First-principles data

Crystal  Symmetry  Theory  G-modulus [GPa]  E-modulus [GPa]
Co₃Sn₂Ge  P6/mmm  r2SCAN meta-GGA  62  158
ScNb4C4N  I4/mmm  DFT (PBEsol)  207  503
GaTi3N2  P63/mmc  r2SCAN meta-GGA  127.4  314
Zn₂TeSe  P-4m2  r²SCAN+rVV10  27  70
Al₅SbTe₂  I-42m  r²SCAN+rVV10  25  64
In₃S₄  R-3m  r2SCAN meta-GGA  16  41
WMoTe2S2  Pmc21  r²SCAN+rVV10  38.3  92.1
tetragonal BaMoO₄  -  r²SCAN+U  26  68